Computed values

MgPt on amorphous HfSiO4 was studied in r2SCAN (remark: a learned potential made the glass; this method failed a lab check: effective work function on HfO₂), where its effective work function (EWF) equals 3.826 eV.

Within r2SCAN, the lanthanum monogermanide/F-terminated diamond(001) contact is found to have a γ_int of -3.17 J m⁻².

trigonal Sb2Te(0001)/trigonal tin disulfide (0001) was studied in r²SCAN+rVV10 with HSE06 band edges (remark: this method failed a lab check: a barrier's change between two metals on one substrate), where its n-type Schottky barrier equals 0.25 eV and its p-type Schottky barrier equals 2.04 eV.

the cobalt monosilicide/6H-SiC(000-1) contact was studied in r2SCAN, where its γ_int equals 2.05 J m⁻².

Within r²SCAN+rVV10, cubic strontium sulfide (100)/monoclinic germanium disulfide (001) is found to have an ideal work of separation of 0.26 J m⁻², a smallest cross-interface atomic separation of 3.24 Å and an interface dipole of -0.21 eV.

hafnium oxide covered by Hf3Nb was studied in r2SCAN (remark: a learned potential made the glass), where its Φm,vac (separated metal slab) equals 3.587 eV and its rigid work of separation equals 3.816 J m⁻².

rhombohedral LiPb(10-11)/tetragonal magnesium fluoride (100) was studied in r²SCAN+rVV10 (remark: this method failed a lab check: work of separation), where its ideal work of separation equals 0.47 J m⁻².

Al3Sc(111) on TiAl-ended Ti3AlC(001) (antiperovskite structure) was studied in r²SCAN+rVV10, where its equilibrium interfacial distance d0 equals 2.31 Å.

Within r²SCAN with hybrid band edges, a HfxSi1−xO2 (x = 0.7)/gallium nitride stack (remark: a learned potential made the glass) is found to have a hole barrier height of 1.162 eV.

F-43m VFeSb(100) on Fm-3m NiO(100) was studied in r²SCAN+rVV10 with HSE06 band edges, where its VBO (VFeSb − NiO) equals 1.18 eV and its CBO (VFeSb − NiO) equals -2.00 eV.

cubic lead sulfide (100) deposited on PbFCl-type lanthanum fluorosulfide (001) was studied in r²SCAN+rVV10 with HSE06 band edges, where its VBO (PbS − LaSF) equals 1.72 eV.

rhombohedral aluminum fluoride (0001) deposited on hexagonal gallium(II) sulfide (0001) was studied in r²SCAN+rVV10 with HSE06 band edges, where its VBO (AlF3 − GaS) equals -8.42 eV and its CBO (AlF3 − GaS) equals 0.04 eV.

I-42d AgInSe2(110) on I-42d CdGeAs2(110) was studied in r²SCAN+rVV10, where its work of separation W_sep equals 1.12 J m⁻², its min. cross-interface atomic distance equals 2.44 Å and its interface dipole equals 0.30 eV.

the ditantalum silicide/silicon(001) contact, with segregated P was studied in r2SCAN, where its γ_int equals 1.33 J m⁻².

the Zr3Si2/silicon(111) contact, with segregated O was studied in r²SCAN with HSE06 band edges (remark: this method failed its lab check), where its n-type Schottky barrier equals 0.32 eV and its p-type Schottky barrier equals 0.80 eV.

Within r²SCAN+rVV10 with HSE06 band edges, a MoxW1−xTe2 (x = 0.5)/hafnium disulfide heterobilayer (remark: unreliable, as it has next to no gap; this method failed a lab check: barrier for holes) is found to have a VBO (HfS2 − Mo0.5W0.5Te2) of -1.847 eV.